First-principles data

Compound & Space group & Functional & Bare plasma frequency ω_pl [eV] & Square root of the mean-square Fermi velocity [×10⁵ m/s] & ρλ [×10⁻¹⁶ Ω m²] & ω_p,min [eV] & Largest principal value of ω_p [eV] & ρλ product along the best axis [×10⁻¹⁶ Ω m²] \\
\hline
CaNiAgGe2 & I-4m2 & r2SCAN & 5.10 & 5.76 & 11.8 & 4.74 & 5.76 & 10.2 \\
La4Pt3Si & Pmm2 & r2SCAN & 3.44 & 4.20 & 18.7 & 1.81 & 4.33 & 12.6 \\
LaRhAgGa2 & P4/nmm & r2SCAN & 4.37 & 5.36 & 15.6 & 3.81 & 4.62 & 14.3 \\
YMnAl11 & C2/m & r2SCAN & 4.03 & 5.08 & 16.9 & 3.18 & 4.44 & 14.3 \\
Cu2AuZn2 & C2/m & r2SCAN & 8.40 & 12.5 & 8.97 & 7.23 & 9.48 & 7.41 \\
LiY3Tl4 & R-3m & r2SCAN & 3.90 & 6.02 & 20.4 & 3.86 & 3.98 & 19.6 \\
SrAu6Ge2 & C2/m & r2SCAN & 4.69 & 7.82 & 18.4 & 4.17 & 5.20 & 15.7 \\
Pd3Pt2 & I4/mmm & r2SCAN & 6.79 & 4.28 & 5.73 & 6.33 & 7.01 & 5.35 \\
ZrRh2Pt & P4/mmm & r2SCAN & 5.64 & 5.59 & 9.03 & 5.58 & 5.67 & 8.83 \\
TaFe2Ni9 & P4/mmm & r2SCAN & 2.60 & 2.43 & 23.0 & 1.40 & 3.02 & 16.1 \\
Tl2GaF8 & C2/m & r2SCAN & 2.27 & 4.95 & 49.6 & 1.54 & 3.19 & 25.9 \\
Pd19Ge12 & C2 & r2SCAN & 2.48 & 3.36 & 29.3 & 2.28 & 2.64 & 27.2 \\
K3PaPu2S6 & C2/m & r2SCAN+rVV10 & 0.57 & 0.72 & 120 & 0.25 & 0.77 & 72.3 \\
HfNi5Ge & P4/mmm & r2SCAN & 2.69 & 4.03 & 33.5 & 2.59 & 2.74 & 32.8 \\
Y3Ni2Cu9 & Immm & r2SCAN & 3.75 & 4.33 & 16.3 & 2.90 & 4.74 & 11.4 \\
LaPtGa2Al & Imm2 & r2SCAN & 4.57 & 5.92 & 14.8 & 3.94 & 4.88 & 13.2 \\